First-principles data

Crystal  Symmetry  Case  Functional  A(¹³C) principal value (smallest in magnitude) [MHz]  Intermediate-magnitude principal value of the ¹³C hyperfine tensor [MHz]  ¹³C hyperfine principal value Azz (largest in magnitude) [MHz]  Core spin-polarisation contribution to the ¹³C Fermi contact term [MHz]
diamond (carbon)  -  substitutional cobalt, charge -1, spin 1, about C3v symmetry, nucleus: C with 4 C at 1.52 to 1.56 Å, 2.49 Å from the atom with the most spin, mean of 3 alike  DFT-HSE06  -3.33  -5.44  -5.55  0.56
4H-SiC  P63mc  C on Si's site next to Cl on C's site, 4H polytype, charge +2, spin 1/2, on the hexagonal site of Si and the quasi-cubic site of C, about Cs symmetry, nucleus: C with 4 Si at 1.88 to 1.89 Å, 4.35 Å from the atom with the most spin, mean of 2 alike  DFT-HSE06  20.2  20.3  24.8  -1.03